DFT results

crystal  space group  theory  remark  formation energy referenced to the P-1 phases of CsHg and RbHg [meV atom⁻¹]
triclinic CsRbHg2  P-1  HSE12s+SOC  doubtful: it includes the strain energy of another functional's geometry  4.561